First-principles data

Sn4S3Se, sheet
functional: HSE
computed min. direct gap: 1.606 eV